Calculated properties

- 5-layer stack of WS2 in AbA BcB CbC AcA CbC stacking, atomic planes listed from the bottom, A/B/C for anions and a/b/c for cations: rev-vdW-DF2 (remark: not checked against measurements) distance between neighboring atomic planes at the interface of layers 1 and 2 from the bottom 3.051 Å, distance between neighboring atomic planes at the interface of layers 2 and 3 from the bottom 3.055 Å, distance between neighboring atomic planes at the interface of layers 3 and 4 from the bottom 3.050 Å, distance between neighboring atomic planes at the interface of layers 4 and 5 from the bottom 3.051 Å
- Si(111) with one F bonded to every outermost Si atom, etch step F2(g) → F (on a further Si) + F (on its neighbour Si and a further Si), with the surface's Si-Si parted (the first reaction of F2 near the Si-Si back bond of (*Si)2SiF2; once the site has reacted with 1 F2), 1.15 nm² supercell: r2SCAN+rVV10 (remark: not checked against measurements; an adsorbed atom starts beneath the surface) adsorption energy E_ads prior to reaction, with negative values for exothermic adsorption -0.13 eV, reaction energy from the separated reactants to the product -5.72 eV
- monoclinic CuAl (C2/m), Vac_Al, unit cell angle β = 125°: r²SCAN (remark: this method missed its lab check on diffusion in compounds; its lowest form is Cu vacancy plus Cu on Al's site) effective energy of formation of the defect at 300 °C, stoichiometric crystal 0.85 eV
- short-circuited metal-ferroelectric-metal capacitor of P4mm PbTiO3(001) with SrO-terminated SrRuO3(001) as the metal, film: 25 cation layers, termination: TiO2, electrodes: SrRuO3 (cubic perovskite) strained to the film, model: abrupt single-domain: r2SCAN+rVV10 (remark: not checked against measurements; sensitive to spin; carriers spilled into the film in r2SCAN+rVV10, so barriers and fields reflect a pinned band edge, not the interface) electric flux density D at mid-thickness of the film 59.6 μC/cm2